Computed values

Crystal, Symmetry, Theory, Monolayer electron affinity [eV], "Single-layer thickness (outermost atoms, center to center) [Å]", Interlayer distance in the bulk crystal [Å], Shortest interlayer contact distance d_min [Å]
PtS₂Cl₂, "C2/m, no. 12", r2SCAN+rVV10, 6.17, 4.41, 6.63, 3.40
BaBi₂O₄, "C2/m, no. 12", r2SCAN+rVV10, 1.29, 7.11, 9.80, 3.44